Calculated properties

[HSE06] Li5ScS4 in Pmmn, #59: computed minimum vertical gap between the valence and conduction bands = 4.58 eV
[r2SCAN] Pd9Au2Hg2InSb2 in Amm2, #38: modulus of rigidity (G) = 36 GPa, Young's modulus = 99 GPa
[r2SCAN] Mn5FeN2 in Cmmm, (010) surface: γ_surf = 0.9 J/m^2
[r2SCAN] β-Ta3Ge(120) slab: γ_surf = 2.5 J/m^2
[HSE06] Sr4SmAsS4 in I4/m, #87 (remark: 4f levels left out): computed VBM–CBM gap = 1.7 eV
[r2SCAN] Hf2TaC3 in C2/m: mass per unit volume = 13.28 g/cm^3, formation energy with respect to competing phases = -2 meV per atom, cohesive energy per atom = 8.25 eV/atom, DOS at EF = 0.21 per eV per atom
[r2SCAN+rVV10] LiBa2Sr2BiTe3 in P63/mmc: total magnetic moment per atom = 0.0 μ_B/atom
[r2SCAN] Gd12Al12O35 in Pm: compression modulus = 196 GPa
[r2SCAN] BaCeO3 (barium cerate) in Imma, #74, (101) face: γ_surf = 0.8 J/m^2
[r2SCAN] La2HfO5 in Pnma, #62: modulus of rigidity (G) = 55 GPa, Young's modulus = 143 GPa
[r2SCAN] Pr3Sm2Ge3 in P4/m: mass per unit volume = 7.11 g/cm^3, formation energy with respect to competing phases = 50 meV per atom, DOS at EF = 0.72 per eV per atom
[r2SCAN+rVV10 with independent particles and HSE06's gap, where absorption reaches 1 per μm] CsKIn2F6 in Pc, gap: HSE06, wavelength: 589, thickness: 500 (remark: by direct transitions alone, 0.17 eV above the indirect gap): photon energy at which the absorption coefficient reaches 1 μm⁻¹ = 4.90 eV
[r2SCAN+U] Sr2LaCuNi2Te2O12 in P21, #4: mean atomic volume = 13 Å^3/atom
[LDA] CoNi4Zn4Ge2 in Immm, #71: formation energy = -0.3 eV/atom
[HSE06] BaZn2B3As2N3 in P321: computed VBM–CBM gap = 1.3 eV
[r2SCAN+rVV10] HgF2·H2O in P21/m, (001) surface: semi-local DFT electron affinity (EA) = 5.97 eV, ionisation energy I at the semilocal level = 8.17 eV
[r2SCAN] K4WTcSb2F24 in Pmmm, #47 (remark: the magnetic order is undecided): total magnetic moment per atom = 0.1 μ_B/atom
[r2SCAN] Sc2Fe3Si5 in P4/mnc, #128: compression modulus = 159 GPa
[r2SCAN+rVV10] RbKCuVTe4 in P2/c, #13, v(Cu)[0]: vacancy-induced Δμ_tot = 0.00 μ_B
[vdW-DF3-opt2] CuI (copper iodide) in Pnma, #62: mass per unit volume = 6.09 g/cm^3, formation energy with respect to competing phases = 32 meV per atom [lab value: CuI (marshite, F-43m): density 5.71 g/cm³ (X-ray density from cell)]
[HSE06 with spin-orbit coupling where it matters, over all directions] Y2Zr2O7 (yttrium zirconate) in Fd-3m, #227: CBM effective mass = 0.77 m0
[r2SCAN+rVV10] Tm16SbTe26 in C2, #5: formation energy = -1.5 eV/atom
[r2SCAN] Pt2CuSi(011) slab in Pnma, #62: electron work function = 5.1 eV
[r2SCAN] InCr2Ti3N4 in P63/mmc: mean atomic volume = 11 Å^3/atom